GGA-PBEsol gives the Ni interstitial in hexagonal GeO<sub>2</sub> (ground-state configuration along the migration path) (remark: a rival form or path lies close; the supercell may bias an open shell's anisotropy; not checked against measurements) a lowest principal elastic dipole moment at charge +2 and E<sub>F</sub> = E<sub>v</sub> (positive sign: defect expands the lattice) of -0.7 eV, an intermediate principal value of the force dipole tensor (elastic dipole, positive for dilation of the crystal) in the +2 charge state, E<sub>F</sub> at the valence band top of 0.5 eV and a maximum principal elastic dipole, charge +2, E<sub>F</sub> − E<sub>VBM</sub> = 0 (positive for expansion) of 3.4 eV. DD-r²SCAN predicts that Hf on Si's site next to Hf on Si's site in alpha-quartz SiO2 (space group P3221) (in its lowest form at each charge) (remark: the supercell may bias an open shell's anisotropy; depends on the cell's size; not checked against measurements) has a lowest principal elastic dipole moment at charge +1 and E<sub>F</sub> = E<sub>v</sub> (positive sign: defect expands the lattice) of -4.0 eV, an intermediate principal value of the force dipole tensor (elastic dipole, positive for dilation of the crystal) in the +1 charge state, E<sub>F</sub> at the valence band top of 2.8 eV and a maximum principal elastic dipole, charge +1, E<sub>F</sub> − E<sub>VBM</sub> = 0 (positive for expansion) of 14.1 eV. HSE gives substitutional P on the N site paired with substitutional Ca on the Ga site in wurtzite GaN (lowest formation energy configuration for each q) (remark: not checked against measurements) a lowest principal elastic dipole moment at charge +1 and E<sub>F</sub> = E<sub>v</sub> (positive sign: defect expands the lattice) of 19.8 eV, an intermediate principal value of the force dipole tensor (elastic dipole, positive for dilation of the crystal) in the +1 charge state, E<sub>F</sub> at the valence band top of 31.6 eV and a maximum principal elastic dipole, charge +1, E<sub>F</sub> − E<sub>VBM</sub> = 0 (positive for expansion) of 38.9 eV. HSE gives a native C interstitial paired with a substitutional Al atom in C (space group Fd-3m, cubic) (lowest formation energy configuration for each q) a lowest principal elastic dipole moment at charge -2 and E<sub>F</sub> = E<sub>v</sub> (positive sign: defect expands the lattice) of 35.1 eV, an intermediate principal value of the force dipole tensor (elastic dipole, positive for dilation of the crystal) in the -2 charge state, E<sub>F</sub> at the valence band top of 47.3 eV and a maximum principal elastic dipole, charge -2, E<sub>F</sub> − E<sub>VBM</sub> = 0 (positive for expansion) of 97.8 eV. HSE predicts that substitutional Zr on the Ga site paired with substitutional Li on the Ga site in monoclinic Ga<sub>2</sub>O<sub>3</sub> (lowest formation energy configuration for each q) (remark: the supercell may bias an open shell's anisotropy; not checked against measurements) has a lowest principal elastic dipole moment at charge +1 and E<sub>F</sub> = E<sub>v</sub> (positive sign: defect expands the lattice) of 9.6 eV, an intermediate principal value of the force dipole tensor (elastic dipole, positive for dilation of the crystal) in the +1 charge state, E<sub>F</sub> at the valence band top of 12.4 eV and a maximum principal elastic dipole, charge +1, E<sub>F</sub> − E<sub>VBM</sub> = 0 (positive for expansion) of 13.6 eV. DD-r²SCAN gives Be on Al's site next to Be on Al's site in zinc-blende AlAs (space group F-43m) (in its lowest form at each charge) (remark: not checked against measurements) a lowest principal elastic dipole moment at charge -1 and E<sub>F</sub> = E<sub>v</sub> (positive sign: defect expands the lattice) of -12.0 eV, an intermediate principal value of the force dipole tensor (elastic dipole, positive for dilation of the crystal) in the -1 charge state, E<sub>F</sub> at the valence band top of -7.8 eV and a maximum principal elastic dipole, charge -1, E<sub>F</sub> − E<sub>VBM</sub> = 0 (positive for expansion) of -7.7 eV. DD-r²SCAN predicts that a substitutional Sb atom paired with a substitutional Au atom in diamond cubic Si (space group Fd-3m, cubic) (lowest formation energy configuration for each q) has a lowest principal elastic dipole moment at charge -1 and E<sub>F</sub> = E<sub>v</sub> (positive sign: defect expands the lattice) of 4.0 eV, an intermediate principal value of the force dipole tensor (elastic dipole, positive for dilation of the crystal) in the -1 charge state, E<sub>F</sub> at the valence band top of 11.0 eV and a maximum principal elastic dipole, charge -1, E<sub>F</sub> − E<sub>VBM</sub> = 0 (positive for expansion) of 12.5 eV. DD-r²SCAN predicts that substitutional N on the O site paired with substitutional Al on the Mg site in B1 MgO (lowest formation energy configuration for each q) (remark: not checked against measurements) has a lowest eigenvalue of the elastic dipole tensor in charge state 0 (positive for lattice expansion) of -1.4 eV, an intermediate eigenvalue of the elastic dipole tensor in charge state 0 (positive for lattice expansion) of -0.8 eV and a highest principal component of the elastic dipole tensor, P<sub>max</sub> (charge state 0, positive for expansion of the host) of -0.8 eV.